Computed values

Task: estimate the HSE06 result for interstitial B in orthorhombic Sb2Se3 in Pnma.
Answer: distance between B and its nearest neighbor Se in the +3 charge state 2.04 Å, distance between B and its nearest neighbor Se in the +1 charge state 2.03 Å and distance between B and its nearest neighbor Se in the -1 charge state 2.03 Å

Q: What does DD-RSH-CAM give for B on Pb's site in rock-salt PbSe in Fm-3m?
A: The distance between B and its nearest neighbor Se in the +1 charge state is 1.96 Å and the B off-site displacement, q = +1 is 1.41 Å.